{"formula": "Hf4Zr6AlVN12", "sg": "C2", "xc": "PBEsol", "crystallographic density Dx [g/cc]": 9.312, "mean distance to the closest neighbouring atom [angstrom]": 2.178, "a [angstrom]": 10.47, "unit-cell edge length b [angstrom]": 9.511, "unit cell dimension c [angstrom]": 5.482, "β (conventional cell) [deg]": 99.97}
{"formula": "GeSSc2Te3", "sg": "Imm2, No. 44", "xc": "LDA", "crystallographic density Dx [g/cc]": 5.391, "mean distance to the closest neighbouring atom [angstrom]": 2.711, "a [angstrom]": 5.587, "unit-cell edge length b [angstrom]": 5.624, "unit cell dimension c [angstrom]": 11.32, "mean Te–neighbor distance (4 nearest neighbors) [angstrom]": 2.815}
{"formula": "RbNa3F4", "sg": "Pm-3m", "xc": "PBEsol", "crystallographic density Dx [g/cc]": 3.002, "mean distance to the closest neighbouring atom [angstrom]": 2.516, "a [angstrom]": 5.032, "mean Na–neighbor distance (6 nearest neighbors) [angstrom]": 2.516, "mean Rb–neighbor distance (6 nearest neighbors) [angstrom]": 2.516}
{"formula": "Al3AsN2", "sg": "Cmc21, No. 36", "xc": "PBE", "crystallographic density Dx [g/cc]": 3.698, "mean distance to the closest neighbouring atom [angstrom]": 2.015, "a [angstrom]": 10.39, "unit-cell edge length b [angstrom]": 5.862, "unit cell dimension c [angstrom]": 5.425, "mean As–neighbor distance (4 nearest neighbors) [angstrom]": 2.459}
{"formula": "CoPt3Si4", "sg": "Cmc21, No. 36", "xc": "PBEsol", "crystallographic density Dx [g/cc]": 11.20, "mean distance to the closest neighbouring atom [angstrom]": 2.340, "a [angstrom]": 7.064, "unit-cell edge length b [angstrom]": 11.77, "unit cell dimension c [angstrom]": 5.395, "mean Co–neighbor distance (10 nearest neighbors) [angstrom]": 2.568}
{"formula": "BaSrCu4O4", "sg": "I-4m2", "xc": "PBEsol", "crystallographic density Dx [g/cc]": 5.856, "mean distance to the closest neighbouring atom [angstrom]": 1.968, "a [angstrom]": 5.579, "unit cell dimension c [angstrom]": 9.895, "mean Sr–neighbor distance (6 nearest neighbors) [angstrom]": 2.674, "mean Ba–neighbor distance (6 nearest neighbors) [angstrom]": 2.732}
{"formula": "ordered HfSe1.5S0.5", "sg": "Cm, No. 8", "xc": "PBE+D3(BJ)", "crystallographic density Dx [g/cc]": 7.346, "mean distance to the closest neighbouring atom [angstrom]": 2.603, "a [angstrom]": 13.61, "unit-cell edge length b [angstrom]": 3.691, "unit cell dimension c [angstrom]": 6.380, "β (conventional cell) [deg]": 117.9}
{"formula": "Hf2O8TiZr", "sg": "P-42m, No. 111", "xc": "PBE", "crystallographic density Dx [g/cc]": 7.890, "mean distance to the closest neighbouring atom [angstrom]": 2.005, "a [angstrom]": 5.079, "unit cell dimension c [angstrom]": 5.092, "mean Zr–neighbor distance (8 nearest neighbors) [angstrom]": 2.227, "mean Hf–neighbor distance (8 nearest neighbors) [angstrom]": 2.214}
{"formula": "Ag4Zn2Si2S7O", "sg": "P1", "xc": "r2SCAN", "crystallographic density Dx [g/cc]": 4.434, "mean distance to the closest neighbouring atom [angstrom]": 2.155, "a [angstrom]": 6.361, "unit-cell edge length b [angstrom]": 6.401, "unit cell dimension c [angstrom]": 7.902, "mean nearest-neighbour (NN) separation for oxygen [angstrom]": 1.615}
{"formula": "BaO6SnSrTi", "sg": "F-43m, No. 216", "xc": "PBE", "crystallographic density Dx [g/cc]": 6.059, "mean distance to the closest neighbouring atom [angstrom]": 2.167, "a [angstrom]": 8.115, "mean Ba–neighbor distance (12 nearest neighbors) [angstrom]": 2.870, "mean Sr–neighbor distance (12 nearest neighbors) [angstrom]": 2.870}
{"formula": "bismuth sulfide", "sg": "C2/m, No. 12", "xc": "r2SCAN+D3(BJ)", "crystallographic density Dx [g/cc]": 6.615, "mean distance to the closest neighbouring atom [angstrom]": 2.605, "a [angstrom]": 14.56, "unit-cell edge length b [angstrom]": 3.901, "unit cell dimension c [angstrom]": 9.109, "β (conventional cell) [deg]": 93.83, "experiment": "Bi2S3 (bismuthinite, Pnma): density 6.78 g/cm³ (natural mineral)"}
{"formula": "HfO4V", "sg": "Pmc21, No. 26", "xc": "PBE", "crystallographic density Dx [g/cc]": 4.504, "mean distance to the closest neighbouring atom [angstrom]": 1.882, "a [angstrom]": 3.899, "unit-cell edge length b [angstrom]": 9.194, "unit cell dimension c [angstrom]": 6.036, "mean Hf–neighbor distance (5 nearest neighbors) [angstrom]": 2.016}
{"formula": "Al6CaO13Sr3", "sg": "R3m, No. 160", "xc": "PBEsol", "crystallographic density Dx [g/cc]": 3.076, "mean distance to the closest neighbouring atom [angstrom]": 1.887, "a [angstrom]": 12.77, "unit cell dimension c [angstrom]": 7.721, "mean Ca–neighbor distance (4 nearest neighbors) [angstrom]": 2.296, "mean Sr–neighbor distance (4 nearest neighbors) [angstrom]": 2.420}
{"formula": "TiTa2VO8", "sg": "P2/m", "xc": "PBEsol", "crystallographic density Dx [g/cc]": 7.394, "mean distance to the closest neighbouring atom [angstrom]": 1.972, "a [angstrom]": 4.693, "unit-cell edge length b [angstrom]": 2.995, "unit cell dimension c [angstrom]": 9.408, "β (conventional cell) [deg]": 90.91}
{"formula": "BiClF2", "sg": "P4/mmm", "xc": "r2SCAN", "crystallographic density Dx [g/cc]": 4.245, "mean distance to the closest neighbouring atom [angstrom]": 2.371, "mean F–neighbor distance (2 nearest neighbors) [angstrom]": 2.257, "mean Cl–neighbor distance (2 nearest neighbors) [angstrom]": 2.711}
{"formula": "Co2Li4MnP4V", "sg": "I-42m, No. 121", "xc": "PBE", "crystallographic density Dx [g/cc]": 3.724, "mean distance to the closest neighbouring atom [angstrom]": 2.383, "a [angstrom]": 5.258, "unit cell dimension c [angstrom]": 12.11, "mean Mn–neighbor distance (4 nearest neighbors) [angstrom]": 2.260, "mean V–neighbor distance (4 nearest neighbors) [angstrom]": 2.318}
{"formula": "CGeSi14", "sg": "Pm, No. 6", "xc": "PBE", "crystallographic density Dx [g/cc]": 2.584, "mean distance to the closest neighbouring atom [angstrom]": 2.263, "a [angstrom]": 7.584, "unit-cell edge length b [angstrom]": 3.788, "unit cell dimension c [angstrom]": 11.34, "β (conventional cell) [deg]": 109.5}
{"formula": "K2NaNb2O9Ta", "sg": "Pm, No. 6", "xc": "r2SCAN", "crystallographic density Dx [g/cc]": 5.318, "mean distance to the closest neighbouring atom [angstrom]": 2.066, "a [angstrom]": 5.688, "unit-cell edge length b [angstrom]": 3.960, "unit cell dimension c [angstrom]": 8.943, "β (conventional cell) [deg]": 108.5}
{"formula": "I2MoP2Re", "sg": "Pmc21, No. 26", "xc": "r2SCAN+D3(BJ)", "crystallographic density Dx [g/cc]": 7.390, "mean distance to the closest neighbouring atom [angstrom]": 2.478, "a [angstrom]": 3.446, "unit-cell edge length b [angstrom]": 12.60, "unit cell dimension c [angstrom]": 6.187, "mean Re–neighbor distance (8 nearest neighbors) [angstrom]": 2.701}
{"formula": "Mo3S8V", "sg": "Pmm2, No. 25", "xc": "r2SCAN+D3(BJ)", "crystallographic density Dx [g/cc]": 4.678, "mean distance to the closest neighbouring atom [angstrom]": 2.376, "a [angstrom]": 3.169, "unit-cell edge length b [angstrom]": 12.12, "unit cell dimension c [angstrom]": 5.499, "mean Mo–neighbor distance (6 nearest neighbors) [angstrom]": 2.396}
{"formula": "ordered In0.5Al1.5O3", "sg": "R3, No. 146", "xc": "PBE", "crystallographic density Dx [g/cc]": 4.974, "mean distance to the closest neighbouring atom [angstrom]": 1.912, "a [angstrom]": 5.006, "unit cell dimension c [angstrom]": 13.46, "mean Al–neighbor distance (6 nearest neighbors) [angstrom]": 1.954}
{"formula": "Ba2NbO6Ti", "sg": "P4/mmm, No. 123", "xc": "r2SCAN", "crystallographic density Dx [g/cc]": 6.389, "mean distance to the closest neighbouring atom [angstrom]": 2.192, "a [angstrom]": 5.723, "unit cell dimension c [angstrom]": 4.058, "mean Ba–neighbor distance (12 nearest neighbors) [angstrom]": 2.864}
{"formula": "BrClH6Li8O6", "sg": "Pm, No. 6", "xc": "PBE", "crystallographic density Dx [g/cc]": 1.728, "mean distance to the closest neighbouring atom [angstrom]": 1.467, "a [angstrom]": 5.444, "unit-cell edge length b [angstrom]": 7.536, "unit cell dimension c [angstrom]": 6.408, "β (conventional cell) [deg]": 94.14}
{"formula": "In4Te3S", "sg": "Pm", "xc": "PBE+D3(BJ)", "crystallographic density Dx [g/cc]": 5.481, "mean distance to the closest neighbouring atom [angstrom]": 2.730, "a [angstrom]": 7.286, "unit-cell edge length b [angstrom]": 4.217, "unit cell dimension c [angstrom]": 8.952, "β (conventional cell) [deg]": 105.7}